Simulation summary

r2SCAN run on Sc2InAlO6 (No. 146), erbium replacing scandium (Er_{Sc}) (site 2 of 2), substituted fraction x = 1/8 finished: net spin moment of the cell = 3 μB, largest spin moment on one atom = 2.943 μB
PBEsol run on RbK3Hg2O4 (No. 38) (remark: doubtful) finished: electron effective mass = 0.79 electron masses
PET-OMat-S (machine-learned potential) run on O3-type NaFeO2, (11-20) surface plane, 9.2 Å thick layer (remark: not the ground state) finished: surface energy = 1.11 J/m²
r2SCAN run on CuNi3 (No. 221), (111) surface plane, 6.0 Å thick layer finished: spin polarisation near the Fermi level = -74.07 %, largest spin moment on one atom = 0.792 μB